Calculated properties

Calculations on Ba3SeTe2 (#187) (P-6m2 atomic arrangement with 19% mixed pairs) with DFT-PBE (remark: doubtful: it includes the strain energy of another functional's geometry) yield an energy relative to the P-6m2 order with 38% unlike pairs of -12.17 meV/atom. Calculations on Hf3Zr5N8 (P-6m2) (P-6m2 order with 12% unlike pairs) with optB88-vdW (remark: doubtful: it includes the strain energy of another functional's geometry) yield an energy relative to the P-6m2 order with 38% unlike pairs of 1.465 meV/atom.